compound, method, remark, result
reaction Al(N(CH3)2)2* → Al(N(CH3)2)* + N(CH3)2* on Al-terminated θ-CuAl2(001), harmonic transition-state theory on rev-vdW-DF2, this method missed its lab check on barriers; the surface itself rearranges, log₁₀ of the forward rate constant kf (s⁻¹) at 200 °C 5.5; log₁₀ of the forward rate constant kf (s⁻¹) at 300 °C 6.9; log₁₀ of the forward rate constant kf (s⁻¹) at 400 °C 7.8; log10 of the backward rate constant in site⁻¹ s⁻¹ at 300 °C and unit coverages 8.6
the reaction CHOH* → COH* + H* on Si-terminated PtSi(011) (axes b < a < c), harmonic transition-state theory on RPBE//rev-vdW-DF2, -, log₁₀ of the forward rate constant kf (s⁻¹) at 200 °C -3.0; log₁₀ of the forward rate constant kf (s⁻¹) at 300 °C -0.2; log₁₀ of the forward rate constant kf (s⁻¹) at 400 °C 1.7